Relaxed structures from a DFT study of the reaction B-N + CH3OH → B-OCH3 + H-N of one molecule with one B-N bond in amorphous SiBCN with 8% H (modelled as Si28B24N54C8H10)

They can include metastable forms, forms that only their symmetry keeps from distorting, and reference structures, such as a clean host or a free molecule. Many lattices were held, and may come from another functional. Learned potentials proposed many of the starting structures, and made any amorphous part.

A cell of the film with the gas or its products, at a minimum along the reaction's path (24 B, 9 C, 14 H, 54 N, 1 O and 28 Si atoms), relaxed in r2SCAN+rVV10:
130
Lattice="10.8707 -0.2289 -0.0519 -0.2231 10.5665 0.1916 -0.0563 0.1841 11.2328" pbc="T T T"
H 7.191 0.135 0.012
N -0.001 0.238 0.246
Si 5.052 7.104 0.311
N 2.3 1.026 0.477
N 3.361 4.318 0.487
H 2.619 3.64 0.598
Si 8.539 2.135 0.658
N 9.244 3.686 0.726
B 0.915 1.213 0.823
N 6.746 7.362 0.851
N 8.77 8.896 0.924
B 9.421 10.224 1.039
Si 5.738 2.997 1.388
N 7.022 1.943 1.526
N 3.915 6.824 1.501
N 9.062 0.747 1.567
N 4.242 10.141 1.558
Si 3.332 0.833 1.827
N 0.659 2.124 1.887
Si 3.983 5.126 1.905
B 9.367 4.279 2.047
Si 7.15 5.963 2.081
Si 7.641 8.444 2.195
C 5.843 4.62 2.325
N 4.386 2.188 2.36
N 8.747 5.486 2.427
Si 7.691 0.826 2.617
N 6.818 9.802 2.759
B 0.545 3.165 2.882
B 0.701 1.101 2.977
N 10.115 3.544 3.048
Si 3.272 7.172 3.042
Si 5.115 9.667 2.983
H 0.968 7.533 3.14
N 2.869 5.404 3.221
C 2.119 0.498 3.271
N 1.839 8.025 3.35
C 7.421 7.197 3.492
N 4.603 8.182 3.65
N 10.548 0.903 3.931
N 7.971 1.781 4.048
B 8.576 6.098 3.97
N 5.269 0.227 4.054
Si 4.81 1.836 4.052
C 1.549 3.156 4.144
B 2.382 1.861 4.172
Si 9.572 2.372 4.153
B 2.55 4.395 4.296
Si 6.278 4.509 4.282
Si 1.644 9.409 4.332
Si 5.895 7.409 4.488
N 5.277 5.842 4.741
N 9.807 6.619 4.733
N 7.877 4.982 4.841
H 10.454 5.838 4.877
N 0.016 9.485 4.968
B 0.17 0.324 5.109
N 3.456 1.774 5.146
C 5.824 2.896 5.137
H 5.119 10.328 5.154
B 7.161 2.027 5.259
B 0.724 2.554 5.536
N 3.33 4.503 5.479
B 4.093 5.758 5.525
N 10.238 2.831 5.696
Si 10.236 7.92 5.784
N 2.604 9.382 5.768
Si 2.903 0.459 6.135
N 6.143 8.074 6.112
C 1.039 1.109 6.249
B 7.991 5.144 6.304
N 7.817 1.468 6.435
Si 4.366 3.46 6.356
B 7.54 7.707 6.461
C 3.749 6.769 6.617
N 8.709 8.565 6.569
N 0.729 7.628 6.843
B 5.086 7.511 6.929
Si 2.437 8.016 6.875
Si 9.167 2.534 6.967
N 7.685 6.382 7.066
N 8.218 3.98 7.199
N 5.29 4.681 7.295
N 4.004 0.22 7.451
H 0.443 6.919 7.527
B 7.269 1.15 7.73
N 3.614 2.774 7.794
B 4.351 5.733 7.941
Si 0.406 0.733 8.006
Si 6.674 3.981 8.02
Si 8.637 9.255 8.183
N 9.995 1.721 8.336
H 0.697 4.808 8.321
H 9.386 5.489 8.29
Si 4.626 1.517 8.4
N 5.239 7.142 8.403
N 8.055 0.161 8.464
C 6.341 2.167 8.491
N 3.003 8.601 8.487
B 2.812 10.059 8.542
N 10.244 9.601 8.579
Si 7.014 6.674 8.667
H 0.001 9.036 8.739
B 3.033 3.673 8.786
O 10.066 5.918 8.84
N 1.889 0.297 8.91
B 8.831 1.238 9.147
N 3.48 5.038 9.072
B 4.217 8.107 9.118
C 0.151 5.142 9.216
N 7.805 8.098 9.327
N 7.007 5.101 9.37
H 10.547 4.037 9.619
N 2.147 2.959 9.665
H 0.867 5.588 9.912
N 4.252 0.878 9.994
B 6.783 2.435 9.976
Si 2.575 1.337 10.076
N 8.146 1.991 10.232
H 1.646 3.495 10.361
B 6.058 4.778 10.401
B 3.808 5.096 10.487
N 4.516 8.536 10.469
N 5.093 5.775 10.822
N 5.979 3.399 10.853
Si 7.491 8.717 10.929
N 6.432 10.083 11.044
Si 4.735 10.159 11.119
H 0.155 10.29 11.071
H 8.897 4.473 11.187

A cell of the film with the gas or its products, at a minimum along the reaction's path (24 B, 9 C, 14 H, 54 N, 1 O and 28 Si atoms), relaxed in r2SCAN+rVV10:
130
Lattice="10.8707 -0.2289 -0.0519 -0.2231 10.5665 0.1916 -0.0563 0.1841 11.2328" pbc="T T T"
H 7.155 0.177 0.06
H 8.921 4.312 0.062
N 10.834 0.043 0.31
Si 5.026 7.14 0.424
N 2.255 1.091 0.586
N 3.276 4.386 0.607
H 2.579 3.658 0.701
Si 8.502 2.167 0.769
N 9.212 3.716 0.839
B 0.868 1.256 0.941
N 6.711 7.389 0.957
N 8.733 8.926 1.03
B 9.384 10.257 1.146
Si 5.698 3.017 1.506
N 6.985 1.978 1.637
N 9.016 0.775 1.668
N 3.913 6.845 1.653
N 4.194 10.19 1.666
Si 3.28 0.882 1.938
N 0.613 2.149 2.015
Si 3.985 5.139 2.014
B 9.314 4.292 2.171
Si 7.117 5.995 2.202
Si 7.604 8.478 2.298
C 5.803 4.641 2.447
N 4.335 2.239 2.467
N 8.706 5.51 2.549
Si 7.643 0.849 2.718
H 1.857 5.517 2.744
N 6.775 9.832 2.849
B 0.471 3.158 3.04
B 0.656 1.104 3.088
Si 5.083 9.746 3.086
N 10.034 3.537 3.172
Si 3.28 7.3 3.155
N 2.718 5.446 3.31
H 0.941 7.582 3.275
C 2.083 0.523 3.377
N 1.814 8.091 3.425
C 7.374 7.239 3.594
N 4.571 8.275 3.78
N 10.477 0.864 4.011
B 8.523 6.147 4.107
N 5.251 0.302 4.151
N 7.905 1.762 4.161
Si 4.75 1.901 4.173
B 2.325 1.884 4.289
Si 9.505 2.328 4.251
C 1.457 3.125 4.304
Si 6.218 4.548 4.412
Si 1.614 9.451 4.443
Si 5.861 7.465 4.595
B 2.196 4.548 4.689
N 5.18 5.911 4.774
H 10.483 5.955 4.896
N 9.744 6.677 4.86
N 7.801 5.05 4.969
N -0.008 9.492 5.068
B 0.115 0.327 5.207
H 5.088 10.398 5.249
N 3.406 1.789 5.258
C 5.799 2.923 5.26
B 7.104 2.022 5.372
O 1.189 5.408 5.353
N 3.396 4.48 5.536
B 4.045 5.773 5.631
B 0.645 2.552 5.667
N 10.12 2.75 5.785
Si 10.181 7.966 5.905
N 2.58 9.412 5.872
Si 2.853 0.49 6.248
N 6.113 8.075 6.228
C 0.975 1.105 6.362
B 7.955 5.172 6.435
Si 4.363 3.495 6.467
N 7.732 1.447 6.555
B 7.513 7.73 6.589
C 1.024 4.994 6.682
C 3.702 6.792 6.736
N 8.663 8.614 6.69
H 1.24 3.907 6.817
H -0.01 5.155 7.004
B 5.048 7.527 7.045
Si 2.402 8.073 6.997
Si 9.078 2.53 7.07
N 0.655 7.791 7.055
N 7.682 6.415 7.206
N 8.142 3.98 7.286
N 5.27 4.733 7.407
H 1.733 5.48 7.358
N 3.951 0.262 7.567
H 0.427 7.041 7.708
B 7.201 1.165 7.859
N 3.585 2.825 7.909
Si 0.346 0.765 8.12
Si 6.64 4.01 8.141
B 4.317 5.77 8.056
Si 8.589 9.297 8.305
N 9.934 1.755 8.449
Si 4.575 1.557 8.514
N 5.207 7.179 8.524
N 7.997 0.187 8.603
C 6.288 2.197 8.617
N 2.973 8.645 8.606
N 10.185 9.645 8.731
B 2.767 10.105 8.664
Si 6.992 6.694 8.786
H -0.039 9.087 8.811
B 2.984 3.719 8.89
N 1.837 0.339 9.025
N 3.435 5.082 9.187
B 4.181 8.142 9.236
B 8.778 1.274 9.266
N 6.97 5.128 9.502
N 7.792 8.111 9.452
N 2.077 3.013 9.755
N 4.196 0.915 10.105
B 6.728 2.467 10.097
Si 2.517 1.391 10.182
N 8.091 2.026 10.35
H 1.543 3.557 10.423
B 6.009 4.808 10.523
B 3.75 5.141 10.602
N 4.459 8.565 10.598
N 5.919 3.431 10.974
N 5.041 5.804 10.951
Si 7.454 8.75 11.039
N 6.382 10.106 11.149
Si 4.685 10.198 11.229
H 0.12 10.332 11.178

A cell of the film after the reaction (24 B, 9 C, 14 H, 54 N, 1 O and 28 Si atoms), relaxed in r2SCAN+rVV10:
130
Lattice="10.8707 -0.2289 -0.0519 -0.2231 10.5665 0.1916 -0.0563 0.1841 11.2328" pbc="T T T"
H 7.124 0.16 0.101
N 10.795 0.097 0.231
Si 5.068 7.189 0.232
N 2.209 1.15 0.494
N 3.298 4.433 0.469
H 2.509 3.817 0.613
Si 8.439 2.178 0.673
N 9.169 3.714 0.759
N 6.736 7.393 0.822
B 0.825 1.317 0.862
N 8.72 8.955 0.94
B 9.349 10.292 1.063
Si 5.633 3.047 1.404
N 3.945 6.986 1.416
N 6.914 1.988 1.531
N 8.954 0.798 1.577
N 4.151 10.215 1.555
Si 3.234 0.909 1.837
Si 3.974 5.28 1.833
N 0.554 2.194 1.947
B 9.277 4.291 2.092
Si 7.101 6.005 2.07
Si 7.576 8.488 2.197
C 5.777 4.685 2.309
N 4.282 2.259 2.378
N 8.686 5.521 2.447
Si 7.572 0.861 2.616
N 6.728 9.834 2.749
Si 3.208 7.376 2.896
H 0.91 7.71 2.916
B 0.573 1.115 2.989
B 0.416 3.197 2.981
N 2.839 5.697 3.039
Si 5.034 9.745 2.981
N 9.972 3.548 3.123
N 1.764 8.2 3.184
C 2.007 0.551 3.264
C 7.339 7.235 3.484
H 2.266 5.132 3.639
N 4.522 8.264 3.647
N 10.391 0.829 3.901
N 5.187 0.308 4.047
B 8.483 6.123 3.982
N 7.823 1.77 4.058
Si 4.661 1.903 4.081
B 2.233 1.877 4.187
Si 9.441 2.29 4.158
C 1.367 3.118 4.255
Si 6.183 4.553 4.274
Si 1.548 9.462 4.296
Si 5.801 7.446 4.468
N 5.171 5.879 4.729
H 10.383 5.855 4.823
N 9.716 6.626 4.756
N 7.768 5.027 4.851
N -0.073 9.45 4.916
B 0.027 0.281 5.091
C 5.719 2.943 5.149
H 5.018 10.395 5.141
N 3.309 1.763 5.154
B 7.015 2.012 5.264
B 2.05 3.942 5.36
N 3.309 4.501 5.527
B 3.959 5.803 5.459
N 9.989 2.699 5.703
N 2.514 9.398 5.735
B 0.535 2.562 5.812
Si 10.147 7.941 5.78
Si 2.76 0.467 6.137
N 6.079 8.081 6.096
C 0.853 1.016 6.272
B 7.9 5.154 6.316
N 7.618 1.407 6.445
Si 4.433 3.572 6.442
B 7.476 7.724 6.461
O 1.28 3.665 6.579
C 3.658 6.806 6.595
N 8.636 8.601 6.576
H 10.718 4.913 6.782
B 5.011 7.536 6.902
N 0.632 7.716 6.89
Si 2.363 8.073 6.871
Si 8.955 2.481 6.972
N 7.649 6.409 7.082
N 8.081 3.964 7.179
N 5.291 4.779 7.35
C 0.629 4.651 7.415
N 3.863 0.27 7.463
H 0.386 7.03 7.6
H 1.406 5.343 7.731
B 7.125 1.137 7.767
N 3.614 2.855 7.816
B 4.301 5.81 7.948
Si 0.278 0.712 8.035
Si 6.631 4.016 8.085
Si 8.537 9.277 8.197
N 9.858 1.714 8.345
H 0.209 4.124 8.271
Si 4.535 1.546 8.408
N 5.165 7.187 8.383
N 7.931 0.163 8.498
C 6.25 2.19 8.527
N 2.913 8.645 8.486
B 2.699 10.105 8.567
Si 6.963 6.694 8.667
N 10.121 9.606 8.679
B 3 3.734 8.795
H -0.11 9.052 8.839
N 1.776 0.337 8.953
N 3.409 5.117 9.06
B 4.156 8.174 9.086
B 8.709 1.25 9.174
N 7.748 8.112 9.343
N 6.994 5.14 9.417
N 2.085 3.029 9.647
N 4.154 0.923 10
B 6.68 2.46 10.008
Si 2.48 1.403 10.09
N 8.043 2.022 10.254
H 1.583 3.574 10.338
B 6.009 4.819 10.419
N 4.507 8.62 10.406
B 3.746 5.182 10.469
N 5.049 5.832 10.797
N 5.886 3.445 10.865
Si 7.451 8.774 10.935
N 6.371 10.13 11.085
Si 4.668 10.224 11.123
H 0.093 10.386 11.109
H 8.826 4.51 11.226
